DFT results

crystal & case & functional & remark & ⁶⁷Zn nuclear quadrupole coupling constant C_Q (mean absolute value, 8 sites with Zn in that position) [MHz] & min abs(C_Q) of ⁶⁷Zn over 8 sites where the atom is Zn [MHz] & greatest magnitude of C_Q = e²qQ/h for ⁶⁷Zn among 8 sites where the species is Zn [MHz] & standard deviation (1σ) of the magnitude of the ⁶⁷Zn quadrupolar coupling constant C_Q over 8 Zn sites [MHz] \\
\hline
underdense amorphous InGaZnO$_{4}$ of density 5.53 g/cm³ & nearest metal to an H on metal at an O vacancy holding one H (charge -1; with two electrons trapped on metals) & r2SCAN meta-GGA & such values missed their lab check; a learned potential made the glass; most sites may ionize in a larger cell; some sites include a lasting rearrangement of the glass; most sites are probably less stable than at charge +1 & 25.9 & 13.9 & 46.4 & 11.1 \\